{"formula": "a-InGaZnO (In:Ga:Zn = 2:2:1)", "case": "In atom (with a share of the trapped electrons; neighbours O at 2.08, 2.28, 2.32 and 2.46 Å; nearest metal Zn at 2.61 Å; 3.8 Å from the defect) at interstitial H (charge -1; as a hydroxyl; nearest metals Zn at 2.4 Å, In at 2.7 Å, In at 2.8 Å, Ga at 2.9 Å and In at 3.1 Å)", "xc": "DFT-r2SCAN", "remark": "a learned potential made the glass; metals trap two of the electrons, and in HSE06 such forms are almost never as stable as charge +1", "gain of s electrons in the atom's sphere (relative to the same atom without the defect)": 0.20}
{"formula": "non-crystalline In-Zn oxide of metal composition In:Zn = 1:2", "case": "In atom (with a share of the trapped electrons; neighbours O at 2.12, 2.13, 2.22, 2.28 and 2.52 Å; nearest metal Zn at 2.67 Å; 1.97 Å from the defect) at an O vacancy (charge 0; the missing O was bonded to 2 In and 2 Zn; nearest metals In at 2.0 Å, Zn at 2.0 Å, Zn at 2.1 Å, In at 2.4 Å and Zn at 3.4 Å)", "xc": "DFT-r2SCAN", "remark": "a learned potential made the glass; it may ionize in a larger cell", "gain of s electrons in the atom's sphere (relative to the same atom without the defect)": 0.07}
{"formula": "amorphous InGaZnO4 (a-InGaZnO4)", "case": "Ga atom (with a share of the trapped electrons; neighbours O at 1.84, 1.87 and 1.88 Å; nearest metal In at 2.63 Å; 5.1 Å from the defect) at interstitial H (charge -1; as a hydroxyl; nearest metals Zn at 2.3 Å, Ga at 2.3 Å, In at 2.6 Å, Ga at 2.7 Å and Ga at 3.2 Å)", "xc": "DFT-r2SCAN", "remark": "a learned potential made the glass; it may ionize in a larger cell; metals trap two of the electrons, and in HSE06 such forms are almost never as stable as charge +1; includes a lasting rearrangement of the glass", "gain of s electrons in the atom's sphere (relative to the same atom without the defect)": 0.08}
{"formula": "amorphous In-Ga-Zn oxide (In:Ga:Zn = 2:1:1)", "case": "In atom (with a share of the trapped electrons; neighbours O at 2.13, 2.24, 2.27 and 2.35 Å; nearest metal Zn at 2.73 Å; 3.96 Å from the defect) at interstitial H (charge -1; as a hydroxyl; nearest metals Ga at 2.4 Å, In at 2.7 Å, In at 2.9 Å, Zn at 2.9 Å and In at 3.1 Å)", "xc": "DFT-r2SCAN", "remark": "a learned potential made the glass; the structure isn't a minimum in HSE06; it may ionize in a larger cell; metals trap two of the electrons, and in HSE06 such forms are almost never as stable as charge +1; includes a lasting rearrangement of the glass", "gain of s electrons in the atom's sphere (relative to the same atom without the defect)": 0.13}
{"formula": "non-crystalline In-Zn oxide of metal composition In:Zn = 2:1", "case": "In atom (with a share of the trapped electrons; neighbours O at 2.16, 2.17, 2.31 and 2.36 Å; nearest metal In at 3.04 Å; 2.89 Å from the defect) at interstitial H (charge -1; as a hydroxyl; nearest metals In at 2.3 Å, Zn at 2.3 Å, In at 2.4 Å, In at 2.5 Å and In at 2.9 Å)", "xc": "DFT-r2SCAN", "remark": "a learned potential made the glass; it may ionize in a larger cell; metals trap two of the electrons, and in HSE06 such forms are almost never as stable as charge +1; includes a lasting rearrangement of the glass", "gain of s electrons in the atom's sphere (relative to the same atom without the defect)": 0.11}
{"formula": "non-crystalline In-Zn oxide of metal composition In:Zn = 5:1", "case": "In atom (with a share of the trapped electrons; neighbours O at 2.13, 2.23 and 2.39 Å; nearest metal In at 2.99 Å; 3.69 Å from the defect) at interstitial H (charge -1; as a hydroxyl; nearest metals Zn at 2.1 Å, In at 2.5 Å, In at 2.5 Å, In at 2.6 Å and In at 3.2 Å)", "xc": "DFT-r2SCAN", "remark": "a learned potential made the glass; it may ionize in a larger cell; metals trap two of the electrons, and in HSE06 such forms are almost never as stable as charge +1", "gain of s electrons in the atom's sphere (relative to the same atom without the defect)": 0.26}
{"formula": "amorphous In-Ga-Zn oxide (In:Ga:Zn = 4:2:3)", "case": "In atom (with a share of the trapped electrons; neighbours O at 2.10, 2.16, 2.20 and 2.56 Å; nearest metal In at 2.83 Å; 5.02 Å from the defect) at interstitial H (charge -1; as a hydroxyl; nearest metals Ga at 2.4 Å, Zn at 2.6 Å, Zn at 2.8 Å, In at 2.9 Å and Ga at 3.0 Å)", "xc": "DFT-r2SCAN", "remark": "a learned potential made the glass; metals trap two of the electrons, and in HSE06 such forms are almost never as stable as charge +1", "gain of s electrons in the atom's sphere (relative to the same atom without the defect)": 0.13}
{"formula": "a-InGaZnO (In:Ga:Zn = 10:1:1)", "case": "In atom (with a share of the trapped electrons; neighbours O at 2.13, 2.14, 2.35 and 2.55 Å; nearest metal In at 2.91 Å; 5.1 Å from the defect) at an O vacancy holding one H (charge -1; as H on metal; the missing O was bonded to 4 In; nearest metals In at 2.2 Å, In at 2.2 Å, In at 2.2 Å, In at 2.3 Å and In at 3.6 Å)", "xc": "DFT-r2SCAN", "remark": "a learned potential made the glass; it may ionize in a larger cell; metals trap two of the electrons, and in HSE06 such forms are almost never as stable as charge +1", "gain of s electrons in the atom's sphere (relative to the same atom without the defect)": 0.20}
{"formula": "a-InGaZnO (In:Ga:Zn = 1:3:6)", "case": "Zn atom (with a share of the trapped electrons; neighbours O at 1.90, 2.00 and 2.01 Å; nearest metal In at 2.60 Å; 2.64 Å from the defect) at interstitial H (charge -1; as a hydroxyl; nearest metals Zn at 2.4 Å, Ga at 2.4 Å, Zn at 2.6 Å, Ga at 2.9 Å and Zn at 3.2 Å)", "xc": "DFT-r2SCAN", "remark": "a learned potential made the glass; it may ionize in a larger cell; metals trap two of the electrons, and in HSE06 such forms are almost never as stable as charge +1", "gain of s electrons in the atom's sphere (relative to the same atom without the defect)": 0.07}
{"formula": "a-InGaZnO (In:Ga:Zn = 1:1:4)", "case": "Ga atom (with a share of the trapped electrons; neighbours O at 1.88, 1.92 and 2.00 Å; nearest metal In at 2.82 Å; 1.39 Å from the defect) at an O vacancy (charge 0; the missing O was bonded to 1 In, 1 Ga and 1 Zn; nearest metals Ga at 1.4 Å, In at 1.8 Å, Zn at 2.5 Å, In at 3.5 Å and In at 3.5 Å)", "xc": "DFT-r2SCAN", "remark": "a learned potential made the glass", "gain of s electrons in the atom's sphere (relative to the same atom without the defect)": 0.11}
{"formula": "a-InGaZnO (In:Ga:Zn = 1:3:2)", "case": "Ga atom (with a share of the trapped electrons; neighbours O at 1.86, 1.97, 1.99 and 1.99 Å; nearest metal In at 2.78 Å; 1.85 Å from the defect) at an O vacancy (charge 0; the missing O was bonded to 2 In and 1 Ga; nearest metals In at 1.6 Å, Ga at 1.9 Å, In at 2.0 Å, Ga at 3.2 Å and Ga at 3.2 Å)", "xc": "DFT-r2SCAN", "remark": "a learned potential made the glass", "gain of s electrons in the atom's sphere (relative to the same atom without the defect)": 0.05}
{"formula": "a-InGaZnO (In:Ga:Zn = 1:2:1)", "case": "In atom (with a share of the trapped electrons; neighbours O at 2.18, 2.22, 2.32 and 2.38 Å; nearest metal Zn at 2.67 Å; 1.62 Å from the defect) at an O vacancy holding one H (charge -1; as H on metal; the missing O was bonded to 3 Ga; nearest metals In at 1.6 Å, Zn at 1.7 Å, In at 2.6 Å, Ga at 2.7 Å and Zn at 3.9 Å)", "xc": "DFT-r2SCAN", "remark": "a learned potential made the glass; metals trap two of the electrons, and in HSE06 such forms are almost never as stable as charge +1", "gain of s electrons in the atom's sphere (relative to the same atom without the defect)": 0.19}
{"formula": "a-InGaZnO (In:Ga:Zn = 2:1:2)", "case": "In atom (with a share of the trapped electrons; neighbours O at 2.16, 2.18, 2.35, 2.46 and 2.47 Å; nearest metal In at 2.81 Å; 4.37 Å from the defect) at interstitial H (charge -1; as a hydroxyl; nearest metals Ga at 2.3 Å, In at 2.4 Å, Zn at 2.7 Å, In at 2.7 Å and Zn at 2.8 Å)", "xc": "DFT-r2SCAN", "remark": "a learned potential made the glass; it may ionize in a larger cell; metals trap two of the electrons, and in HSE06 such forms are almost never as stable as charge +1", "gain of s electrons in the atom's sphere (relative to the same atom without the defect)": 0.16}
{"formula": "non-crystalline Ga-Zn oxide of metal composition Ga:Zn = 1:2", "case": "Ga atom (with a share of the trapped electrons; neighbours O at 1.88, 1.89 and 1.90 Å; nearest metal Ga at 2.56 Å; 1.6 Å from the defect) at an O vacancy (charge 0; the missing O was bonded to 2 Ga and 1 Zn; nearest metals Ga at 1.6 Å, Ga at 1.6 Å, Zn at 2.9 Å, Zn at 3.4 Å and Zn at 3.4 Å)", "xc": "DFT-r2SCAN", "remark": "a learned potential made the glass; includes a lasting rearrangement of the glass", "gain of s electrons in the atom's sphere (relative to the same atom without the defect)": 0.09}
{"formula": "amorphous Ga2O3 (a-Ga2O3)", "case": "Ga atom (with a share of the trapped electrons; neighbours O at 1.88, 1.91 and 1.95 Å; nearest metal Ga at 2.44 Å; 3.81 Å from the defect) at interstitial H (charge -1; as a hydroxyl; nearest metals Ga at 2.4 Å, Ga at 2.5 Å, Ga at 2.5 Å, Ga at 2.6 Å and Ga at 2.7 Å)", "xc": "DFT-r2SCAN", "remark": "a learned potential made the glass; metals trap two of the electrons, and in HSE06 such forms are almost never as stable as charge +1; includes a lasting rearrangement of the glass", "gain of s electrons in the atom's sphere (relative to the same atom without the defect)": 0.09}
{"formula": "amorphous In-Ga oxide (In:Ga = 3:1)", "case": "In atom (with a share of the trapped electrons; neighbours O at 2.06, 2.16, 2.27 and 2.47 Å; nearest metal In at 2.80 Å; 3.88 Å from the defect) at interstitial H (charge -1; as a hydroxyl; nearest metals In at 2.7 Å, In at 2.7 Å, In at 2.7 Å, In at 2.8 Å and In at 2.9 Å)", "xc": "DFT-r2SCAN", "remark": "a learned potential made the glass; it may ionize in a larger cell; metals trap two of the electrons, and in HSE06 such forms are almost never as stable as charge +1", "gain of s electrons in the atom's sphere (relative to the same atom without the defect)": 0.20}
{"formula": "a-InGaZnO (In:Ga:Zn = 3:2:1)", "case": "In atom (with a share of the trapped electrons; neighbours O at 2.13, 2.17 and 2.18 Å; nearest metal In at 2.87 Å; 2.81 Å from the defect) at interstitial H (charge -1; as a hydroxyl; nearest metals Zn at 2.5 Å, Ga at 2.5 Å, In at 2.7 Å, In at 2.8 Å and Ga at 3.0 Å)", "xc": "DFT-r2SCAN", "remark": "a learned potential made the glass; metals trap two of the electrons, and in HSE06 such forms are almost never as stable as charge +1", "gain of s electrons in the atom's sphere (relative to the same atom without the defect)": 0.18}
{"formula": "amorphous In-Zn oxide (In:Zn = 1:5)", "case": "In atom (with a share of the trapped electrons; neighbours O at 2.10, 2.14, 2.17 and 2.18 Å; nearest metal Zn at 2.79 Å; 4.47 Å from the defect) at interstitial H (charge -1; as a hydroxyl; nearest metals Zn at 2.3 Å, Zn at 2.3 Å, In at 2.5 Å, Zn at 2.6 Å and Zn at 2.6 Å)", "xc": "DFT-r2SCAN", "remark": "a learned potential made the glass; it may ionize in a larger cell; metals trap two of the electrons, and in HSE06 such forms are almost never as stable as charge +1; includes a lasting rearrangement of the glass", "gain of s electrons in the atom's sphere (relative to the same atom without the defect)": 0.10}
{"formula": "non-crystalline In-Zn oxide of metal composition In:Zn = 1:1", "case": "In atom (with a share of the trapped electrons; neighbours O at 2.16, 2.17 and 2.25 Å; nearest metal In at 2.93 Å; 4.36 Å from the defect) at interstitial H (charge -1; as a hydroxyl; nearest metals Zn at 2.5 Å, In at 2.6 Å, In at 2.7 Å, Zn at 2.8 Å and In at 2.8 Å)", "xc": "DFT-r2SCAN", "remark": "a learned potential made the glass; it may ionize in a larger cell; metals trap two of the electrons, and in HSE06 such forms are almost never as stable as charge +1; includes a lasting rearrangement of the glass", "gain of s electrons in the atom's sphere (relative to the same atom without the defect)": 0.18}
{"formula": "a-InGaZnO (In:Ga:Zn = 4:1:1)", "case": "Zn atom (with a share of the trapped electrons; neighbours O at 1.94, 1.98 and 2.02 Å; nearest metal In at 2.80 Å; 2.51 Å from the defect) at interstitial H (charge -1; as a hydroxyl; nearest metals In at 2.3 Å, Zn at 2.4 Å, In at 2.5 Å, Zn at 2.5 Å and In at 2.7 Å)", "xc": "DFT-r2SCAN", "remark": "a learned potential made the glass; it may ionize in a larger cell; metals trap two of the electrons, and in HSE06 such forms are almost never as stable as charge +1", "gain of s electrons in the atom's sphere (relative to the same atom without the defect)": 0.07}
{"formula": "amorphous In-Ga-Zn oxide (In:Ga:Zn = 2:1:3)", "case": "In atom (with a share of the trapped electrons; neighbours O at 2.08, 2.17, 2.21 and 2.29 Å; nearest metal In at 2.82 Å; 2.67 Å from the defect) at interstitial H (charge -1; as a hydroxyl; nearest metals Zn at 2.4 Å, Ga at 2.5 Å, In at 2.7 Å, In at 2.7 Å and In at 2.7 Å)", "xc": "DFT-r2SCAN", "remark": "a learned potential made the glass; metals trap two of the electrons, and in HSE06 such forms are almost never as stable as charge +1; includes a lasting rearrangement of the glass", "gain of s electrons in the atom's sphere (relative to the same atom without the defect)": 0.12}
{"formula": "non-crystalline Ga-Zn oxide of metal composition Ga:Zn = 1:5", "case": "Zn atom (with a share of the trapped electrons; neighbours O at 2.07, 2.17 and 2.21 Å; H at 1.74 Å; nearest metal Zn at 2.43 Å; 1.69 Å from the defect) at an O vacancy holding one H (charge -1; as H on metal; the missing O was bonded to 4 Zn; nearest metals Zn at 1.7 Å, Zn at 2.1 Å, Zn at 2.2 Å, Zn at 2.7 Å and Ga at 3.1 Å)", "xc": "DFT-r2SCAN", "remark": "a learned potential made the glass; it may ionize in a larger cell; metals trap two of the electrons, and in HSE06 such forms are almost never as stable as charge +1", "gain of s electrons in the atom's sphere (relative to the same atom without the defect)": 0.06}